Sn$_{4}$Ir$_{3}$ (R-3m) | r2SCAN meta-GGA | volume 20.4 Å³/atom
Ni$_{2}$Lu (Fd-3m), fixed ScNi$_{2}$ cell | LAK | magnetization M 0.00 μ_B/atom